{"formula": "an adlayer of atomic Mo on Si-terminated hexagonal MoSi2(10-11)", "case": "1.07 nm² cell", "xc": "rev-vdW-DF2", "remark": "not checked against measurements; lies above a mixture of thinner and denser layers in rev-vdW-DF2", "average formation energy per adsorbate with respect to solid Mo, 16.9 adsorbates/nm² [eV]": 0.65, "average formation energy per adsorbate with respect to solid Mo, 17.8 adsorbates/nm² [eV]": 0.65}
{"formula": "an adlayer of atomic N on Ru(10-15)", "case": "1.35 nm² cell", "xc": "RPBE//rev-vdW-DF2", "remark": "the surface itself rearranges", "adsorbate formation energy averaged over the layer, 14.8 nm⁻², with the chemical potential set by N2(g) [eV]": 0.31, "adsorbate formation energy averaged over the layer, 18.5 nm⁻², with the chemical potential set by N2(g) [eV]": 0.60, "adsorbate formation energy averaged over the layer, 19.2 nm⁻², with the chemical potential set by N2(g) [eV]": 0.67}
{"formula": "an adlayer of SiCl on Rh(111)", "case": "1.01 nm² cell", "xc": "RPBE//rev-vdW-DF2", "coverage-dependent average formation energy per adsorbate, θ = 1.0 nm⁻², relative to SiH4, HCl and H2 in the gas phase [eV]": -2.30, "coverage-dependent average formation energy per adsorbate, θ = 3.0 nm⁻², relative to SiH4, HCl and H2 in the gas phase [eV]": -2.29, "coverage-dependent average formation energy per adsorbate, θ = 4.0 nm⁻², relative to SiH4, HCl and H2 in the gas phase [eV]": -2.26, "coverage-dependent average formation energy per adsorbate, θ = 5.0 nm⁻², relative to SiH4, HCl and H2 in the gas phase [eV]": -2.23, "coverage-dependent average formation energy per adsorbate, θ = 6.0 nm⁻², relative to SiH4, HCl and H2 in the gas phase [eV]": -2.22, "coverage-dependent average formation energy per adsorbate, θ = 7.0 nm⁻², relative to SiH4, HCl and H2 in the gas phase [eV]": -2.18}
{"formula": "an adlayer of Al(CH3) on Al/Co-terminated CoAl(110)", "case": "0.91 nm² cell", "xc": "rev-vdW-DF2", "remark": "not checked against measurements; at best metastable in rev-vdW-DF2; a forced packing, past saturation", "mean formation energy per adsorbate at 11.0 per nm², against Al(s), CH4(g) and H2(g) [eV]": -0.04}
{"formula": "SiH3* on Mo(321)", "case": "lateral cell area: 1.11 nm²", "xc": "r²SCAN+rVV10//rev-vdW-DF2", "remark": "at best metastable in rev-vdW-DF2", "E_f per adsorbate at 3.6 nm⁻² (average, referenced to SiH4(g) and H2(g)) [eV]": -2.57, "E_f per adsorbate at 4.5 nm⁻² (average, referenced to SiH4(g) and H2(g)) [eV]": -2.53, "E_f per adsorbate at 5.4 nm⁻² (average, referenced to SiH4(g) and H2(g)) [eV]": -2.43, "E_f per adsorbate at 6.3 nm⁻² (average, referenced to SiH4(g) and H2(g)) [eV]": -2.31}
{"formula": "adlayer of dmap on Ni(111)", "case": "1.32 nm² cell, dmap: 1-dimethylamino-2-propoxide", "xc": "rev-vdW-DF2", "remark": "not checked against measurements", "mean energy of formation per adspecies at a surface density of 0.8 nm⁻², relative to CH4, H2O, NH3 and H2 gases [eV]": 3.03, "mean energy of formation per adspecies at a surface density of 1.5 nm⁻², relative to CH4, H2O, NH3 and H2 gases [eV]": 3.15, "mean energy of formation per adspecies at a surface density of 2.3 nm⁻², relative to CH4, H2O, NH3 and H2 gases [eV]": 3.32, "mean energy of formation per adspecies at a surface density of 3.0 nm⁻², relative to CH4, H2O, NH3 and H2 gases [eV]": 3.69, "mean energy of formation per adspecies at a surface density of 3.8 nm⁻², relative to CH4, H2O, NH3 and H2 gases [eV]": 3.92}
{"formula": "CN adlayer on the Al/Rh-terminated RhAl(110) surface", "case": "lateral cell area: 1.01 nm²", "xc": "RPBE//rev-vdW-DF2", "remark": "not checked against measurements; may be far too high, as forms that rebuild the surface were set aside", "coverage-dependent average formation energy per adsorbate, θ = 11.9 nm⁻², relative to CH4, NH3 and H2 in the gas phase [eV]": 3.78, "coverage-dependent average formation energy per adsorbate, θ = 13.8 nm⁻², relative to CH4, NH3 and H2 in the gas phase [eV]": 4.27}
{"formula": "layer of atomically adsorbed carbon on the (131) face of C54 TiSi2 terminated by Si and Ti (indexed with a < b < c)", "case": "lateral cell area: 1.11 nm²", "xc": "rev-vdW-DF2", "remark": "not checked against measurements; the surface itself rearranges; may be far too high, as forms that rebuild the surface were set aside", "E_f per adsorbate at 10.0 nm⁻² (average, referenced to CH4(g) and H2(g)) [eV]": 1.93}
{"formula": "OH adlayer on Si-terminated CoSi2(111)", "case": "lateral cell area: 1.12 nm²", "xc": "RPBE//rev-vdW-DF2", "remark": "not checked against measurements; lies above a mixture of thinner and denser layers in rev-vdW-DF2", "E_f per adsorbate at 3.6 nm⁻² (average, referenced to H2O(g) and H2(g)) [eV]": -0.53}
{"formula": "SiCl adlayer on Si-terminated NiSi2(111)", "case": "lateral cell area: 1.15 nm²", "xc": "rev-vdW-DF2", "remark": "not checked against measurements; the surface itself rearranges", "coverage-dependent average formation energy per adsorbate, θ = 6.9 nm⁻², relative to SiH4, HCl and H2 in the gas phase [eV]": -1.18, "coverage-dependent average formation energy per adsorbate, θ = 7.8 nm⁻², relative to SiH4, HCl and H2 in the gas phase [eV]": -1.14}
{"formula": "CH2CHCH2 adlayer on the Co/Si-terminated CoSi(100) surface", "case": "lateral cell area: 1.17 nm²", "xc": "optB88-vdW//rev-vdW-DF2", "remark": "not checked against measurements; lies above a mixture of thinner and denser layers in rev-vdW-DF2", "E_f per adsorbate at 6.0 nm⁻² (average, referenced to CH4(g) and H2(g)) [eV]": 2.77}
{"formula": "an adlayer of CH3O on Si-terminated PtSi(011) (axes b < a < c)", "case": "1.58 nm² cell", "xc": "rev-vdW-DF2", "remark": "not checked against measurements; the surface itself rearranges", "coverage-dependent average formation energy per adsorbate, θ = 5.7 nm⁻², relative to CH4, H2O and H2 in the gas phase [eV]": -0.37, "coverage-dependent average formation energy per adsorbate, θ = 6.3 nm⁻², relative to CH4, H2O and H2 in the gas phase [eV]": -0.24}
{"formula": "(CH3)3CN* on W(110)", "case": "lateral cell area: 1.14 nm²", "xc": "r²SCAN+rVV10//rev-vdW-DF2", "remark": "not checked against measurements", "coverage-dependent average formation energy per adsorbate, θ = 0.9 nm⁻², relative to CH4, NH3 and H2 in the gas phase [eV]": 0.69, "coverage-dependent average formation energy per adsorbate, θ = 1.8 nm⁻², relative to CH4, NH3 and H2 in the gas phase [eV]": 0.71, "coverage-dependent average formation energy per adsorbate, θ = 2.6 nm⁻², relative to CH4, NH3 and H2 in the gas phase [eV]": 0.80, "coverage-dependent average formation energy per adsorbate, θ = 3.5 nm⁻², relative to CH4, NH3 and H2 in the gas phase [eV]": 0.85}
{"formula": "an adlayer of CH2CHCH2 on Pt(111)", "case": "1.29 nm² cell", "xc": "rev-vdW-DF2", "remark": "a forced packing, past saturation", "E_f per adsorbate at 7.0 nm⁻² (average, referenced to CH4(g) and H2(g)) [eV]": 3.07}
{"formula": "adlayer of atomic Si on Si-terminated ZrSi2(021) (axes c < a < b)", "case": "lateral cell area: 0.92 nm²", "xc": "rev-vdW-DF2", "remark": "not checked against measurements; lies above a mixture of thinner and denser layers in rev-vdW-DF2", "E_f per adsorbate at 4.4 nm⁻² (average, referenced to SiH4(g) and H2(g)) [eV]": -0.37, "E_f per adsorbate at 7.6 nm⁻² (average, referenced to SiH4(g) and H2(g)) [eV]": -0.35, "E_f per adsorbate at 8.7 nm⁻² (average, referenced to SiH4(g) and H2(g)) [eV]": -0.30, "E_f per adsorbate at 13.1 nm⁻² (average, referenced to SiH4(g) and H2(g)) [eV]": -0.22}
{"formula": "adlayer of TiCp on N/Ti-terminated TiN(100)", "case": "lateral cell area: 1.34 nm²", "xc": "RPBE//rev-vdW-DF2", "remark": "not checked against measurements", "mean formation energy per adsorbate at 0.7 per nm², against Ti(s), CH4(g) and H2(g) [eV]": 6.34, "mean formation energy per adsorbate at 2.2 per nm², against Ti(s), CH4(g) and H2(g) [eV]": 5.89, "mean formation energy per adsorbate at 3.7 per nm², against Ti(s), CH4(g) and H2(g) [eV]": 6.30, "mean formation energy per adsorbate at 5.2 per nm², against Ti(s), CH4(g) and H2(g) [eV]": 7.18}
{"formula": "an adlayer of CHC on N-terminated ε-TaN(10-11)", "case": "1.12 nm² cell", "xc": "RPBE//rev-vdW-DF2", "remark": "not checked against measurements", "E_f per adsorbate at 0.9 nm⁻² (average, referenced to CH4(g) and H2(g)) [eV]": 2.59, "E_f per adsorbate at 2.7 nm⁻² (average, referenced to CH4(g) and H2(g)) [eV]": 2.69, "E_f per adsorbate at 3.6 nm⁻² (average, referenced to CH4(g) and H2(g)) [eV]": 2.69, "E_f per adsorbate at 4.5 nm⁻² (average, referenced to CH4(g) and H2(g)) [eV]": 3.14, "E_f per adsorbate at 5.4 nm⁻² (average, referenced to CH4(g) and H2(g)) [eV]": 3.42, "E_f per adsorbate at 6.3 nm⁻² (average, referenced to CH4(g) and H2(g)) [eV]": 3.65}
{"formula": "Al(CH3)* on Cu(111)", "case": "lateral cell area: 0.9 nm²", "xc": "r²SCAN+rVV10//rev-vdW-DF2", "remark": "not checked against measurements", "mean formation energy per adsorbate at 1.1 per nm², against Al(s), CH4(g) and H2(g) [eV]": -0.14, "mean formation energy per adsorbate at 4.4 per nm², against Al(s), CH4(g) and H2(g) [eV]": -0.22, "mean formation energy per adsorbate at 6.7 per nm², against Al(s), CH4(g) and H2(g) [eV]": -0.25, "mean formation energy per adsorbate at 7.8 per nm², against Al(s), CH4(g) and H2(g) [eV]": -0.22, "mean formation energy per adsorbate at 8.9 per nm², against Al(s), CH4(g) and H2(g) [eV]": -0.07, "mean formation energy per adsorbate at 10.0 per nm², against Al(s), CH4(g) and H2(g) [eV]": -0.01}
{"formula": "NH2 adlayer on Si-terminated MnP-type RhSi(011) (b < a < c)", "case": "lateral cell area: 1.58 nm²", "xc": "optB88-vdW//rev-vdW-DF2", "remark": "not checked against measurements; lies above a mixture of thinner and denser layers in rev-vdW-DF2", "E_f per adsorbate at 6.3 nm⁻² (average, referenced to NH3(g) and H2(g)) [eV]": -0.68}
{"formula": "adlayer of NiCp on Ni/Si-terminated NiSi(010) (axes b < a < c)", "case": "lateral cell area: 1.16 nm²", "xc": "optB88-vdW//rev-vdW-DF2", "remark": "not checked against measurements; a forced packing, past saturation", "mean formation energy per adsorbate at 4.3 per nm², against Ni(s), CH4(g) and H2(g) [eV]": 5.14}
{"formula": "NH2* on Ir(111)", "case": "lateral cell area: 1.03 nm²", "xc": "r²SCAN+rVV10//rev-vdW-DF2", "E_f per adsorbate at 1.0 nm⁻² (average, referenced to NH3(g) and H2(g)) [eV]": -0.61, "E_f per adsorbate at 3.9 nm⁻² (average, referenced to NH3(g) and H2(g)) [eV]": -0.46, "E_f per adsorbate at 5.8 nm⁻² (average, referenced to NH3(g) and H2(g)) [eV]": -0.37, "E_f per adsorbate at 7.8 nm⁻² (average, referenced to NH3(g) and H2(g)) [eV]": -0.31, "E_f per adsorbate at 9.7 nm⁻² (average, referenced to NH3(g) and H2(g)) [eV]": -0.19, "E_f per adsorbate at 11.6 nm⁻² (average, referenced to NH3(g) and H2(g)) [eV]": -0.15}
{"formula": "fluorine adatom layer on the silicon-terminated NbSi2(10-12) surface", "case": "lateral cell area: 1.53 nm²", "xc": "RPBE//rev-vdW-DF2", "remark": "not checked against measurements", "adsorbate formation energy averaged over the layer, 0.7 nm⁻², with the chemical potential set by F2(g) [eV]": -3.65, "adsorbate formation energy averaged over the layer, 2.0 nm⁻², with the chemical potential set by F2(g) [eV]": -3.67}
{"formula": "an adlayer of atomic Br on Si-terminated tetragonal WSi2(112)", "case": "1.24 nm² cell", "xc": "rev-vdW-DF2", "remark": "not checked against measurements; the surface itself rearranges", "adsorbate formation energy averaged over the layer, 5.6 nm⁻², with the chemical potential set by Br2(g) [eV]": -1.82, "adsorbate formation energy averaged over the layer, 6.4 nm⁻², with the chemical potential set by Br2(g) [eV]": -1.72, "adsorbate formation energy averaged over the layer, 8.0 nm⁻², with the chemical potential set by Br2(g) [eV]": -1.56, "adsorbate formation energy averaged over the layer, 9.6 nm⁻², with the chemical potential set by Br2(g) [eV]": -1.38}
{"formula": "bromine adatom layer on the silicon-terminated Mo3Si(110) surface", "case": "lateral cell area: 1.35 nm²", "xc": "rev-vdW-DF2", "remark": "not checked against measurements; the surface itself rearranges; at best metastable in rev-vdW-DF2", "adsorbate formation energy averaged over the layer, 11.1 nm⁻², with the chemical potential set by Br2(g) [eV]": -1.05}